According to HSE06 with spin-orbit coupling where it matters, over all directions, tetragonal Be2GeSiN4 in I-4, no. 82 has a conduction-band effective mass of 0.39 m_e.
According to r2SCAN+rVV10, cubic rubidium aluminate in Fd-3m, no. 227 has a conduction-band effective mass of 0.40 m_e.